Simulation summary

With PBEsol, we obtain for a neutral Sr self-interstitial in Mo2CaSrO8 (#119) (calculated in a cell of 36 atoms) a total spin moment per cell of 0.000 Bohr magnetons and a largest atomic spin magnetic moment of 0.355 Bohr magnetons.